Calculated properties

α-cristobalite SiO2(101) with 4.9 single silanols per nm², band of the Si-O stretch of OH bonded to Si (mixed with the bend of OH bonded to Si; motion of the slab's own bonds; 5 modes per cell) at the reacting site before the step O-H* + Si(nPr)Cl3 → O-Si(nPr)Cl2* + HCl, 1.6 nm² cell by r2SCAN+rVV10 (remark: such values missed their lab check in r2SCAN+rVV10) -> intensity-weighted band centre (harmonic) 915 cm^-1, harmonic vibrational frequency upon H-to-D isotopic substitution 873 cm^-1